Calculated properties

According to HSE06, the S_O-S_O complex in monoclinic HfO2 (charge -1, spin 1/2, on the O site with 3 Hf at a mean 2.08 Å and the O site with 3 Hf at a mean 2.08 Å, about C1 symmetry, nucleus: Hf with 7 O at 2.04 to 2.20 Å, 4.02 Å from the atom with the most spin) (remark: hardly checked against measurements for such a metal; the orbital term is left out, and may be large; the isotropic part lacks core polarization) has a principal component of A(¹⁷⁷Hf) with the smallest absolute value of 31.4 MHz, an intermediate-magnitude principal value of the ¹⁷⁷Hf hyperfine tensor of 33.4 MHz and a largest-magnitude principal value of the ¹⁷⁷Hf hyperfine tensor of 34.4 MHz.